Calculated properties

At the r²SCAN+rVV10 level, a free-standing (111) film of 5 cation layers cut from polar orthorhombic (Pca21) HfO2 (polar axis c, with 1 × (NH2⁻ added on the positive face and H⁺ added on the negative face) per 45 Å² cell) (remark: not checked against measurements) shows an interplanar spacing of cation planes 1 and 2, indexed from the surface the polarization points toward of 2.955 Å, an interplanar spacing of cation planes 2 and 3, indexed from the surface the polarization points toward of 2.932 Å, an interplanar spacing of cation planes 3 and 4, indexed from the surface the polarization points toward of 2.942 Å and an interplanar spacing of cation planes 4 and 5, indexed from the surface the polarization points toward of 2.927 Å.
According to r²SCAN+rVV10, an isolated slab with 6 metal-atom layers built from bulk ferroelectric Pca21 ZrO$_2$ in the (001) orientation (polar axis c, with 1 × (O added as a peroxide) on each face per 27 Å² cell, faces named by its polarization as cut) (remark: not checked against measurements; the film left that phase as it relaxed, and what it became depends on the search) has an interplanar spacing of cation planes 1 and 2, indexed from the surface the polarization points toward of 2.646 Å, an interplanar spacing of cation planes 2 and 3, indexed from the surface the polarization points toward of 2.654 Å, an interplanar spacing of cation planes 3 and 4, indexed from the surface the polarization points toward of 2.651 Å, an interplanar spacing of cation planes 4 and 5, indexed from the surface the polarization points toward of 2.657 Å and an interplanar spacing of cation planes 5 and 6, indexed from the surface the polarization points toward of 2.643 Å.